Calculated properties

Compound & Space group & Case & Theory & Result \\
\hline
InLiO & P4/mmm, no. 123 & - & r²SCAN & volume 13.3 Å³/atom \\
Cs$_2$BaGeI$_6$ & P4/mmm, no. 123 & pressurized to 1.5 GPa & PBE+D3 & calculated band gap 1.09 eV \\